DFT results

gas-phase dissociative ionization e⁻ + SnEtCl2 → SnEtCl + Cl⁺ + 2 e⁻ / ωB97M-V//ωB97X-D3(BJ) (remark: not checked against measurements) / thermochemical onset at 0 K 15.61 eV
aqueous Si-Ge oxidation by CH3CO3H (SiGe cluster model: SiH(GeH3)(SiH3)-GeH3), oxidation in a single elementary step, 1 molar etchant, 3 more waters included explicitly / ωB97M-V/C-PCM//B3LYP-D4 (remark: this method missed its lab check; ωB97M-V's barriers for Ge and SiGe are far above those from measured etch rates) / Gibbs free energy of activation ΔG‡ at 25 °C for the greatest climb from the reactants or any previously reached minimum 134.9 kJ mol⁻¹ / log10(k_Eyring/s⁻¹) per bond at 25 °C with 1 mol/L etchant -10.8
CoCp(CO)2 adsorbed on bare rutile SnO2(110), coverage 0.78 per nm², intact / r²SCAN+rVV10 / shortest bond length between an Co atom of the adsorbate and an Sn atom of the surface 2.68 angstrom / shortest bond length between an C atom of the adsorbate and an O atom of the surface 1.42 angstrom / largest change in Co–C bond distance upon adsorption 0.224 angstrom / largest change in C–O bond distance upon adsorption 0.040 angstrom / largest C-C bond length change upon adsorption 0.018 angstrom
wurtzite Ga0.75Sc0.25N doped with 2.08% La on the cation sites, unstressed, disorder represented by a single Ga35Sc12LaN48 quasirandom cell / PBEsol (remark: not checked against measurements) / a-axis lattice parameter 3.284 angstrom / unit-cell edge c 5.216 angstrom